Simulation summary

[revPBE+SOC] TaMoS4 (tantalum molybdenum sulfide) (space group P-6m2), +1% equibiaxial strain in (0001): density of states within about 0.2 eV of the Fermi energy = 0.377 states/eV per atom